monoclinic Nb₂GeO₆ (Cc) / GGA-PBEsol / bulk modulus: 103 GPa
LaNiAgSi2 (P4/nmm), (100) surface, 8.3 Å film / HISS / density of states within about 0.2 eV of the Fermi level: 0.447 states/eV per atom
tetragonal SrMg₂Ag₄ (I4/mmm) / PET-OMAD-S (machine-learned potential) / elastic constant C44: 20.47 GPa / Poisson's ratio (Hill average): 0.306 / longitudinal speed of sound in a polycrystal: 3.674 km/s / transverse speed of sound in a polycrystal: 1.944 km/s / elastic Debye temperature: 236.0 K
tetragonal ScZrIn (I4mm), (100) surface, 6.6 Å thick layer / r²SCAN+D3(BJ) / density of states within about 0.2 eV of the Fermi level: 1.248 states/eV per atom
GaAl5 (P-3m1), (10-10) surface, 9.9 Å film / GGA-PBEsol / work function: 4.20 eV
phenacite-type germanium(IV) nitride, Re substitutional on Ge (Re_{Ge}), 1 in every 18 substituted / HSE06 hybrid DFT / computed widest gap near the Fermi level: 1.545 eV / computed gap between filled and empty levels: 1.457 eV / net spin moment of the cell: 1 μB
tetragonal V₂CoNiSi₂ (P4̄m2), neutral Co antisite on the vanadium site (Co_{V}), supercell size: 24 atoms / GGA-PBEsol / largest shift of a host atom: 0.082 Å
trigonal SrCa₂N₂ (P3̄m1) / PBEsol+D3 / computed smallest direct gap: 1.810 eV